Calculated properties

InSeO3F [P-1]; PBEsol; theoretical density: 5.091 g/cc; average nearest-neighbor distance ⟨dNN⟩: 1.844 Å; unit-cell edge length a: 4.189 Å; b-axis lattice constant: 6.463 Å; c lattice constant: 6.524 Å; average distance from the In site to its 7 nearest neighbors: 2.284 Å
Gd4BiSbN4 [P4/mmm]; PBEsol; theoretical density: 8.221 g/cc; average nearest-neighbor distance ⟨dNN⟩: 2.500 Å; unit-cell edge length a: 3.950 Å; c lattice constant: 13.15 Å; average distance from the N site to its 4 nearest neighbors: 2.229 Å
V2Fe2PtNi3 [I4mm]; PBEsol; theoretical density: 10.36 g/cc; average nearest-neighbor distance ⟨dNN⟩: 2.507 Å; unit-cell edge length a: 3.573 Å; c lattice constant: 14.68 Å; average distance from the V site to its 12 nearest neighbors: 2.564 Å
Cu₂CaGeS₂Te₂ [P1, No. 1]; r²SCAN; theoretical density: 4.782 g/cc; average nearest-neighbor distance ⟨dNN⟩: 2.411 Å; unit-cell edge length a: 5.908 Å; b-axis lattice constant: 6.137 Å; c lattice constant: 6.446 Å; average distance from the Ca site to its 4 nearest neighbors: 2.947 Å